Simulation summary

* wurtzite GaN [P63mc], Re on Ga's site, charge +2, 2 unpaired electrons, no free-carrier scattering, averaged over directions: r²SCAN + T-matrix and Boltzmann transport (remark: this method missed its lab check on dopants that give free carriers; the defect's scattering is probably a little low; leaves out scattering by the defect's spin or reorientation) defect density required to reduce the lattice thermal conductivity by 10% at room temperature 3.2e+18 per cm³, defect density required to reduce the lattice thermal conductivity by 50% at room temperature 4.8e+19 per cm³
* zinc-blende GaP [F-43m, cubic], boron interstitial defect, defects of charge +1, ignoring scattering from mobile carriers: PBEsol (partly with r²SCAN force constants) + T-matrix and Boltzmann transport (remark: the same calculation in r2SCAN missed its lab check on dopants that give free carriers; the defect's scattering is probably a little low; from a small supercell, whose images affect the defect strongly) defect density required to reduce the lattice thermal conductivity by 10% at room temperature 1e+18 per cm³, defect density required to reduce the lattice thermal conductivity by 50% at room temperature 1.7e+19 per cm³
* C [Fd-3m], Ba on C's site, charge -2, no free-carrier scattering: PBEsol (partly with r²SCAN force constants) + T-matrix and Boltzmann transport (remark: the same calculation in r2SCAN missed its lab check on dopants that give free carriers; from a small supercell, whose images affect the defect strongly) defect density required to reduce the lattice thermal conductivity by 10% at room temperature 1.2e+18 per cm³, defect density required to reduce the lattice thermal conductivity by 50% at room temperature 1.4e+19 per cm³
* monoclinic ZrO2 [P21/c], Zn on Zr's site, charge -2, no free-carrier scattering, averaged over directions: HSE06 (partly with r²SCAN force constants) + T-matrix and Boltzmann transport (remark: the same calculation in r2SCAN missed its lab check on dopants that give free carriers; the defect's scattering is probably a little low; the host's anharmonic force constants fit less well than usual) defect density required to reduce the lattice thermal conductivity by 10% at room temperature 4e+19 per cm³, defect density required to reduce the lattice thermal conductivity by 50% at room temperature 7.1e+20 per cm³
* beta-Ga2O3, silicon substitutional on oxygen, O site with CN = 3 (two neighbors are tetrahedral Ga), charge 0, Si off-center after relaxation, direction-averaged: PBEsol (partly with r²SCAN force constants) + T-matrix and Boltzmann transport (remark: the same calculation in r2SCAN missed its lab check) defect density required to reduce the lattice thermal conductivity by 10% at room temperature 3.2e+19 per cm³, defect density required to reduce the lattice thermal conductivity by 50% at room temperature 5.8e+20 per cm³
* corundum (Al2O3), iron interstitial defect, charge state 0, 2 unpaired spins, isotropic average: HSE06 (partly with r²SCAN force constants) + T-matrix and Boltzmann transport (remark: the same calculation in r2SCAN missed its lab check; leaves out scattering by the defect's spin or reorientation; may not be converged in the phonon mesh) defect density required to reduce the lattice thermal conductivity by 10% at room temperature 1.8e+19 per cm³, defect density required to reduce the lattice thermal conductivity by 50% at room temperature 2.8e+20 per cm³
* GaInZnO4 [R3m, rhombohedral], gadolinium substitutional on zinc, ordered approximant, +1 charged defect, excl. free-carrier scattering, directional avg.: r²SCAN + T-matrix and Boltzmann transport (remark: this method missed its lab check on dopants that give free carriers; the defect's scattering is probably a little low; the real, disordered material conducts heat much less well) defect density required to reduce the lattice thermal conductivity by 10% at room temperature 1.3e+19 per cm³, defect density required to reduce the lattice thermal conductivity by 50% at room temperature 3.1e+20 per cm³
* wurtzite AlN [P6_3mc, hexagonal], chromium interstitial defect, q = +3, S = 3/2, without phonon–carrier scattering, orientational average: r²SCAN + T-matrix and Boltzmann transport (remark: this method missed its lab check on dopants that give free carriers; the defect's scattering is probably a little low; leaves out scattering by the defect's spin or reorientation) defect density required to reduce the lattice thermal conductivity by 10% at room temperature 4.6e+18 per cm³, defect density required to reduce the lattice thermal conductivity by 50% at room temperature 6.2e+19 per cm³
* ZnTe [F-43m], Ga on Zn's site, charge +1, no free-carrier scattering: PBEsol (partly with r²SCAN force constants) + T-matrix and Boltzmann transport (remark: the same calculation in r2SCAN missed its lab check on dopants that give free carriers; the defect's scattering is probably a little low) defect density required to reduce the lattice thermal conductivity by 10% at room temperature 2.1e+20 per cm³
* 4H-SiC, molybdenum substitutional on silicon, 4H phase, k site of the Si sublattice, +1 charge state, spin moment 1 μ_B, excluding scattering by free carriers, isotropic average: PBEsol (partly with r²SCAN force constants) + T-matrix and Boltzmann transport (remark: the same calculation in r2SCAN missed its lab check on dopants that give free carriers; the defect's scattering is probably a little low; leaves out scattering by the defect's spin or reorientation; rough, as its electronic state depends on the k-points; the force constants are rough; sensitive to a small gap between the defect's levels) defect density required to reduce the lattice thermal conductivity by 10% at room temperature 1.2e+18 per cm³, defect density required to reduce the lattice thermal conductivity by 50% at room temperature 3.4e+19 per cm³
* bixbyite In2O3, boron substitutional on indium, In site with C2 symmetry, +2 charge state, B off-center, free-carrier scattering neglected: r²SCAN + T-matrix and Boltzmann transport (remark: this method missed its lab check on dopants that give free carriers; the defect's scattering is probably a little low) defect density required to reduce the lattice thermal conductivity by 10% at room temperature 2.2e+19 per cm³, defect density required to reduce the lattice thermal conductivity by 50% at room temperature 4e+20 per cm³
* zinc-blende InP [F-43m, cubic], chromium substitutional on indium, charge q = 0, 2S = 3: r²SCAN + T-matrix and Boltzmann transport (remark: this method missed its lab check; leaves out scattering by the defect's spin or reorientation; rough, as its electronic state depends on the k-points) defect density required to reduce the lattice thermal conductivity by 10% at room temperature 8.6e+17 per cm³, defect density required to reduce the lattice thermal conductivity by 50% at room temperature 1.3e+19 per cm³
* zinc-blende GaAs [F-43m, cubic], titanium substitutional on gallium, zero net charge, N↑ − N↓ = 1: r²SCAN + T-matrix and Boltzmann transport (remark: this method missed its lab check; leaves out scattering by the defect's spin or reorientation) defect density required to reduce the lattice thermal conductivity by 10% at room temperature 1.4e+19 per cm³, defect density required to reduce the lattice thermal conductivity by 50% at room temperature 2.3e+20 per cm³
* wurtzite ZnO [P6_3mc, hexagonal], lead substitutional on zinc, direction-averaged value for charge-neutral defects: PBEsol (partly with r²SCAN force constants) + T-matrix and Boltzmann transport (remark: the same calculation in r2SCAN missed its lab check) defect density required to reduce the lattice thermal conductivity by 10% at room temperature 4.9e+18 per cm³, defect density required to reduce the lattice thermal conductivity by 50% at room temperature 1.2e+20 per cm³
* tetragonal rutile SnO2, aluminum substitutional on tin, charge state 0, 1 unpaired electron, isotropic average: HSE06 (partly with r²SCAN force constants) + T-matrix and Boltzmann transport (remark: the same calculation in r2SCAN missed its lab check; leaves out scattering by the defect's spin or reorientation) defect density required to reduce the lattice thermal conductivity by 10% at room temperature 2.2e+19 per cm³, defect density required to reduce the lattice thermal conductivity by 50% at room temperature 2.8e+20 per cm³
* baddeleyite-type HfO2, copper substitutional on hafnium, -2 charge state with 1 unpaired electron, Cu relaxed away from the lattice site, without free-carrier scattering, orientationally averaged: HSE06 (partly with r²SCAN force constants) + T-matrix and Boltzmann transport (remark: the same calculation in r2SCAN missed its lab check on dopants that give free carriers; the defect's scattering is probably a little low; leaves out scattering by the defect's spin or reorientation; the host's anharmonic force constants fit less well than usual) defect density required to reduce the lattice thermal conductivity by 10% at room temperature 4e+19 per cm³, defect density required to reduce the lattice thermal conductivity by 50% at room temperature 6e+20 per cm³
* c-Si, cobalt interstitial defect, +1 charge state with 2 unpaired e⁻, excluding scattering by free carriers: r²SCAN + T-matrix and Boltzmann transport (remark: this method missed its lab check on dopants that give free carriers; leaves out scattering by the defect's spin or reorientation) defect density required to reduce the lattice thermal conductivity by 10% at room temperature 6.7e+18 per cm³, defect density required to reduce the lattice thermal conductivity by 50% at room temperature 1.3e+20 per cm³